Simulation summary

Compound  Space group  System  Theory  Remark  Result  experiment
InGa4YN6  Cm  -  revPBE  doubtful  hole conductivity effective mass (directional harmonic mean) 0.503 m_e  -
Li2FeO3  Cmc21  +2% biaxial strain in the (100) plane, other dimensions held  GGA-PBEsol  doubtful  hole conductivity effective mass (directional harmonic mean) 3.725 m_e  -
Mg3CdZn2Te6  P3m1  -  r2SCAN+D4  -  hole conductivity effective mass (directional harmonic mean) 0.404 m_e  -
Al3PAs2  Cc  -  WC  -  hole conductivity effective mass (directional harmonic mean) 0.271 m_e; ΔE vs. Imm2 order -0.460 meV per atom  -
In2AlGaS6  R3  -  GGA-PBE  -  hole conductivity effective mass (directional harmonic mean) 0.675 m_e  -
ordered Ge0.5Si2.5N4  I-4  -  GGA-PBE  doubtful  hole conductivity effective mass (directional harmonic mean) 1.337 m_e  -
Al2O3  R3m  uniaxial strain ∥ [0001]: +2.4%  PW91  -  hole conductivity effective mass (directional harmonic mean) 0.766 m_e; total energy per atom referenced to zero strain 5.383 meV per atom; stress along the uniaxial loading direction (positive for tension) 7.933 GPa  -
ordered SnS0.5Se1.5  C2/m  -  PBE+D3(BJ)  doubtful  hole conductivity effective mass (directional harmonic mean) 0.781 m_e  -
Mg3CdHg4O8  Pm  -  GGA-PBEsol  doubtful: the gap is so narrow that the bands may be inverted  hole conductivity effective mass (directional harmonic mean) 2.699 m_e  -
ordered Cd0.5Zn0.5Te  R3m  biaxially strained by -3.6% in the (0001) plane, cell otherwise fixed  PBE+D3  -  hole conductivity effective mass (directional harmonic mean) 0.178 m_e; total energy per atom referenced to zero strain 29.06 meV per atom; average in-plane stress (σxx + σyy)/2 (tensile > 0) -4.377 GPa  -
ScAlN2  P3m1  -  GGA-PBE  -  hole conductivity effective mass (directional harmonic mean) 4.746 m_e  -
KAuS  Cmcm  uniaxial strain ∥ [001]: -2.4%, transverse dimensions constant  AM05  -  hole conductivity effective mass (directional harmonic mean) 0.863 m_e  -
YSc2In2N5  R3m  biaxially strained by +2.4% in the (0001) plane, cell otherwise fixed  LDA  -  hole conductivity effective mass (directional harmonic mean) 0.563 m_e; average in-plane stress (σxx + σyy)/2 (tensile > 0) 10.80 GPa  -
Ga4TeSeS2  P3m1  -  r2SCAN+rVV10  -  hole conductivity effective mass (directional harmonic mean) 0.274 m_e  -
BaMgTe2O7  Ama2  uniaxial strain ∥ [100]: -1.5%  GGA-PBEsol  -  hole conductivity effective mass (directional harmonic mean) 1.564 m_e  -
Si2GeO6  C2  -  LDA  doubtful  hole conductivity effective mass (directional harmonic mean) 3.225 m_e  -
Hf2ZrTiO8  Cmmm  -  LAK  -  hole conductivity effective mass (directional harmonic mean) 2.073 m_e  -
SnSi4Ge5  Cm  +0.8% uniaxial strain along [001]  GFN1-xTB (tight binding)  -  hole conductivity effective mass (directional harmonic mean) 0.161 m_e; total energy per atom referenced to zero strain 0.528 meV per atom; stress along the uniaxial loading direction (positive for tension) 0.887 GPa  -
tetragonal perovskite SrZrO3  -  uniaxial strain ∥ [001]: +1.6%  GGA-PBE  doubtful  hole conductivity effective mass (directional harmonic mean) 2.507 m_e  -
Hf3N2O3  Cmcm  uniaxial strain ∥ [001]: +2.25%, transverse dimensions constant  rev-vdW-DF2  -  hole conductivity effective mass (directional harmonic mean) 0.989 m_e  -
matlockite (PbFCl)  -  -  GGA-PBE  doubtful  hole conductivity effective mass (directional harmonic mean) 0.951 m_e  -
KBiO2  R-3m  -  GGA-PBEsol  -  hole conductivity effective mass (directional harmonic mean) 2.474 m_e  -
ScNbO4  P-4m2  lattice fixed to that of YNbO4  r²SCAN  doubtful  hole conductivity effective mass (directional harmonic mean) 1.754 m_e  -
Cs4SnS4  P-43m  -  GGA-PBE  doubtful  hole conductivity effective mass (directional harmonic mean) 3.316 m_e  -
B4N3P  P-6m2  -  LDA  -  hole conductivity effective mass (directional harmonic mean) 0.076 m_e; GH 65.88 GPa; Hill-averaged Young's modulus 164.8 GPa; C11 643.5 GPa; C12 208.0 GPa  -
HfSiO4  Cmmm  -  WC  -  hole conductivity effective mass (directional harmonic mean) 1.796 m_e  -
SnSi6C7  R3m  (0001) biaxial strain, ε = +2%  GFN1-xTB (tight binding)  -  hole conductivity effective mass (directional harmonic mean) 1.093 m_e  -
chalcopyrite ZnGeAs2  I-42d  -1.5% biaxial strain in the (110) plane, other dimensions held  GGA-PBEsol  -  hole conductivity effective mass (directional harmonic mean) 0.063 m_e; total energy per atom referenced to zero strain 5.579 meV per atom; average in-plane stress (σxx + σyy)/2 (tensile > 0) -2.678 GPa  unstrained ZnGeAs2 (chalcopyrite, I-42d): hole mass = 0.4 m_e
YNbO4  P-4m2  at 16 GPa  GGA-PBE  doubtful  hole conductivity effective mass (directional harmonic mean) 1.385 m_e  -
BaSrHfZrO6  P2/m  under 6 GPa pressure  LDA  -  hole conductivity effective mass (directional harmonic mean) 1.200 m_e  -
trigonal LiNbO3  -  under 6 GPa pressure  r²SCAN  -  hole conductivity effective mass (directional harmonic mean) 1.661 m_e  -
Sb2Se2Te  -  free-standing 2D crystal, in-plane strain: +1.6%, biaxial  LDA  -  hole conductivity effective mass (directional harmonic mean) 0.477 m_e; total energy per atom referenced to zero strain 3.950 meV per atom; average in-plane stress (tensile positive) 1.406 N/m  -